Simulation summary

Compound & Space group & Theory & G [GPa] & Young's modulus of elasticity [GPa] & lab value \\
\hline
Cr5S6 & C2/m & r2SCAN & 51 & 126 & - \\
PdSi2P3 & Imm2 & r2SCAN & 55 & 142 & - \\
Ga8BiAs6N & F-43m & r2SCAN & 36 & 93 & - \\
K2MgH4 & I4/mmm & r2SCAN & 19 & 45 & - \\
Sr2Mn2NCl5 & P-42_1m & r2SCAN+U+rVV10 & 17 & 44 & - \\
NiAs-type MgTe & P6_3/mmc & r2SCAN+rVV10 & 25 & 66 & - \\
NaCl-type SrO & - & r2SCAN & 60 & 148 & shear modulus = 58.7 GPa (300 K, Hill average of single-crystal elastic constants), Young's modulus = 143 GPa (cubic, polycrystal, 293 K) \\
CrTc2O2F7 & C2/c & r2SCAN+U & 43 & 95 & - \\
Ga7Al4As11 & R3m & r2SCAN & 47 & 116 & - \\
Sc4FeBe & P2/m & r2SCAN & 24 & 63 & - \\
SrNi4CuSi3 & Cmcm & r2SCAN & 63 & 164 & - \\
Mg2NiTi5N8 & C2/m & r2SCAN & 177 & 428 & - \\
Ta6BiSb & Pm-3 & r2SCAN & 80 & 211 & - \\
ordered ZnTe0.75Se0.25 & I-42m & r2SCAN & 26 & 68 & - \\
Mn2HfO6 & P-31m & r2SCAN+U & 126 & 320 & - \\
pyrophanite (MnTiO3) & R-3 & r2SCAN+U & 69 & 183 & - \\
CoFe3V2O10 & P2_1/c & r2SCAN+U & 35 & 95 & - \\
Mg3BeFe8O16 & P6_3mc & r2SCAN & 80 & 210 & - \\
TaNiB & Pnma & PBEsol & 184 & 456 & - \\
Mn2Co3Ge & R-3m & r2SCAN & 76 & 194 & - \\
K4AgTeS2 & C2 & r2SCAN & 7 & 17 & - \\
SO2F2 & Fmm2 & r2SCAN+rVV10 & 8 & 19 & - \\
zincblende LiBr & - & r2SCAN+rVV10 & 7 & 19 & LiBr (NaCl structure, Fm-3m): Young's modulus = 37.67 GPa (polycrystal, 298 K, Voigt-Reuss-Hill average of single-crystal constants, from single-crystal elastic constants); LiBr (rock salt, Fm-3m): shear modulus = 15.06 GPa (295 K, Hill average of single-crystal elastic constants, ultrasonic pulse) \\
Cr4InGeC2 & P6_3/mmc & r2SCAN & 83 & 203 & - \\
CoV2N3 & R-3m & PBEsol & 220 & 546 & - \\
V9Si8O23F4 & P-1 & r2SCAN+rVV10 & 31 & 79 & - \\
La3RuGe2 & Pnma & r2SCAN & 23 & 61 & - \\
Tl8BaSnTe6 & I4/m & r2SCAN+rVV10 & 15 & 38 & - \\
V5Si4O13F2 & P1 & r2SCAN+rVV10 & 31 & 79 & - \\
WOsIr & I4_1/amd & PBEsol & 212 & 536 & - \\
1T-ZrS2 & P-3m1 & r2SCAN+rVV10 & 26 & 63 & - \\
C14 Laves phase NbFe2 & - & r2SCAN+rVV10 & 96 & 244 & - \\